Ba2CrNbSO5 (space group I4mm) / r²SCAN (remark: not the ground state) / lattice constant a: 5.755 Å / lattice constant c: 8.917 Å / density: 5.978 g/cm³ / mean distance to the nearest neighbour: 2.198 Å
orthorhombic YRhC2 (space group Amm2) / r²SCAN / lattice constant a: 3.520 Å / lattice constant b: 4.666 Å / lattice constant c: 6.497 Å / density: 6.719 g/cm³ / mean distance to the nearest neighbour: 1.865 Å / shortest distance from Rh to its first shell of neighbours: 2.064 Å